Simulation summary

Compound	Symmetry	System	Method	Remark	Top optical phonon [cm-1]
2H-TaSe2	P63/mmc	-0.8% uniaxial strain along [1-100]	HSE06+D3(BJ)	without LO-TO splitting	287
BaSr3Ni4Si4	I4mm	+1.5% biaxial strain in the (100) plane	DFT (PBEsol)	without LO-TO splitting	358
Sr2SnS3Se	Ama2	-	DFT (PBEsol)	without LO-TO splitting	346
PdNb2S4Se2	C2/m	+1% uniaxial strain along [010], other dimensions held	rVV10	without LO-TO splitting	354
MnFe2Ni intermetallic	I4/mmm	-	r2SCAN meta-GGA	doubtful: it relaxed to a cell whose proportions differ from the given one's by over 8%; without LO-TO splitting	303
tungsten silicide (WSi)	P4/nmm	uniaxial strain ε = +2% along [100]	HSE06 hybrid DFT	without LO-TO splitting	397
LiLa2AuO2Te2	P-4m2	(001) biaxial strain, ε = +1.5%	DFT (PBEsol)	without LO-TO splitting	392
Al4S4BrClI2	P1	-	HSE06+D3(BJ)	without LO-TO splitting	554
B2NP	Pmn2_1	at 3 gigapascals	DFT (PBEsol)	without LO-TO splitting	1011
Ni2NbPO7	Cm	-	MACE-MPA-0 (machine-learned potential)	not the ground state; without LO-TO splitting	1034
Mg9InGa2 intermetallic	P4/mmm	-	DFT (PBEsol)	without LO-TO splitting	267
Zn2Hg4Se5Te	P3m1	(10-10) biaxial strain, ε = +1%	PET-MAD-S 1.6 (machine-learned potential)	without LO-TO splitting	215
K2TeBr4I2	I4/m	-	r2SCAN meta-GGA	without LO-TO splitting	177
Mg2ZnSSe2	P3m1	-	PET-MAD-S 1.6 (machine-learned potential)	without LO-TO splitting	380
SrLi2SiTe4	I-42m	+2.4% biaxial strain parallel to (001), zero out-of-plane strain	DFT (PBEsol)	without LO-TO splitting	342
magnesium lutetium copper phosphide (MgLuCuP2)	P3m1	-	DFT (PBEsol)	without LO-TO splitting	371
zirconium bismuth antimonide (Zr2BiSb)	R3m	uniaxial strain ε = -0.75% along [0001]	r2SCAN meta-GGA	without LO-TO splitting	214
yttrium titanium oxide (Y3TiO)	Pm-3m	-	SevenNet-l3i5 (machine-learned potential)	without LO-TO splitting	297
ordered Sc0.75In0.25N	Pmmm	(010) biaxial strain, ε = +1.2%	PET-OMat-S+D3(BJ) (machine-learned potential)	without LO-TO splitting	569
cesium silver arsenide (Cs2AgAs)	Cmcm	(001) biaxial strain, ε = +1.5%	r2SCAN+D4	without LO-TO splitting	213
YTiO	P4/nmm	-	DFT (PBEsol)	without LO-TO splitting	359
CdZn2S2Se	C222	(001) biaxial strain, ε = +1%	Stillinger-Weber (force field)	doubtful: it relaxed to a cell whose proportions differ from the given one's by over 8%; without LO-TO splitting	383
lead cadmium tin selenide (PbCdSn2Se4)	P2/m	(001) biaxial strain, ε = -0.8%	DFT-LDA	without LO-TO splitting	155
Ag2ScBO4	I-4	-	SevenNet-0 (machine-learned potential)	without LO-TO splitting	829